Calculations on the band of the Si-O stretch of O bonded to Al and Si (mixed with the Al-O stretch of O bonded to Al and Si; one mode per cell) at the reacting site before the step Al-O-H* + HfCl4 → Al-O-HfCl3* + HCl (earlier: AlMe3 monomer binds at O-H and loses Me as CH4, then H2O replaces the grafted group's Me with OH, releasing CH4 (twice)) on α-cristobalite SiO2(101) with 4.9 single silanols per nm² (1.6 nm² cell) with rev-vdW-DF2 yield a mean length of the bonds involved in the stretch of 1.600 angstrom.